Task: estimate the ωB97M-V//r2SCAN+rVV10 result for HNEtMe adsorbed on amorphous SiO2 with 4.1 OH per nm² (coverage 0.69 per nm², reacted: C3H10N (with H from the surface, unbound)) (remark: the same calculation in r2SCAN+rVV10 missed its lab check; one small patch, and a learned potential made the glass; the surface is metastable, as it has a lower form; other products may be lower).
Answer: ΔE_ads, reactive, from the gas phase (exothermic < 0) -1.04 eV

Task: estimate the ωB97M-V//r2SCAN+rVV10 result for GaCl3/Si(100)-(2×1)-H (one H bonded to each dimer atom) (coverage 0.85 per nm², reacted: 1 of its Cl on 1 Si, its Ga on 1 Si, inserted into a surface bond, and in the surface 1 Si-Si bond opened) (remark: not checked against measurements; counts from the monomer, though the vapour can be largely dimers; other products may be lower).
Answer: ΔE_ads, reactive, from the gas phase (exothermic < 0) -0.85 eV